Simulation summary

NaYSe2 (R-3m), (10-14) surface | r²SCAN+rVV10 | ionization energy 5.31 eV
orthorhombic Gd3Co4Ge4 (Immm, #71) | DFT-r2SCAN | shear modulus 73 GPa | Young's modulus 177 GPa
CsCl-type CaPd (Pm-3m), (111) surface | DFT-r2SCAN | surface energy 0.90 J/m2
hexagonal MgNiIn (P6_3/mmc, #194), (10-13) surface, no spin | DFT-r2SCAN | surface energy 0.98 J/m2
Ba3Al2O6 (I4/mmm) | DFT-r2SCAN | shear modulus 53 GPa | Young's modulus 138 GPa
triclinic Ni16Sn15MoO48 (P1, #1) | r²SCAN+U | density 6.68 g/cm³ | energy above competing phases 57 meV/atom
BaTi5O11 (P21/c) | r²SCAN+rVV10 | bulk modulus 146 GPa
pyrochlore scandium digermanate | DFT-r2SCAN | volume 10.1 Å³/atom
Ag2Al2Te3S (C2) | r²SCAN+rVV10 | density 5.14 g/cm³ | energy above competing phases 37 meV/atom | cohesive energy 3.55 eV/atom
cubic elemental magnesium (Im-3m, #229), (1 0 0) surface | DFT-r2SCAN | surface energy 0.80 J/m2; vs measured: Mg (P63/mmc): mean surface energy = 0.79 J/m²
PbSn2Te3 (P-3m1) | r²SCAN+rVV10 | shear modulus 31 GPa | Young's modulus 76 GPa
NbO2F (Cc), neutral O vacancy, O-rich | DFT-r2SCAN | formation energy 4.36 eV
monoclinic Ca8PbZnFe6Si16O48 (C2, #5) | r²SCAN+U | volume 11.6 Å³/atom
rocksalt thallous chloride (Fm-3m, #225) | r²SCAN+rVV10 | net magnetic moment 0.00 μB/atom
monoclinic ordered Ba1.875Sr0.125SnO4 (Cm, #8) | r²SCANh | formation energy -2.61 eV/atom
SrCaMgP2 (Cmc21), interstitial Cu | the study of a defect (r²SCAN+rVV10, against HSE06's band edges) | defect's formation energy in mid-gap, under the growth that favours it 0.65 eV | interstitial's formation energy in mid-gap, from its element 0.65 eV
orthorhombic NbSi (Cmcm, #63), dilute Ag impurity | DFT-r2SCAN | heat of solution of Ag 1.48 eV | heat of solution of Ag at saturation 1.48 eV | change of volume by one atom of Ag 6.4 Å³
monoclinic Sc3ReO (C2/m, #12), (1 0 -1) surface | DFT-r2SCAN | surface energy 1.51 J/m2
orthorhombic Sc6Co5 (Immm, #71), (0 1 0) surface | DFT-r2SCAN | surface energy 1.57 J/m2
In3Te4 (R-3m) | r²SCAN+rVV10 | net magnetic moment 0.00 μB/atom
orthorhombic Hf3BN2 (Immm, #71) | DFT-r2SCAN | adsorption energy of H by r2SCAN -0.49 eV | adsorption energy of Cl by r2SCAN -1.95 eV | adsorption energy of H less that of Cl by r2SCAN 1.46 eV
AlB2-type yttrium diboride | derived from r²SCAN, and from the RPA on the lowest face (on RPBE's orbitals, with r²SCAN's relaxation) | ratio of shear modulus times atomic spacing to surface energy by the RPA 18.1
monoclinic Hf4Zr3N8 (C2/m, #12), dilute As impurity | DFT-r2SCAN | heat of solution of As on N's site 2.17 eV | heat of solution of As on N's site at saturation 2.25 eV | change of volume by one atom of As on N's site 11.2 Å³
orthorhombic La4Ni3Rh (Pmm2, #25), sulfur at an interstitial site | DFT-r2SCAN | binding energy of one added S atom 2.68 eV | volume that one added S atom takes up 32.0 Å³ | change of the cell's net moment with one S atom added 0.00 μB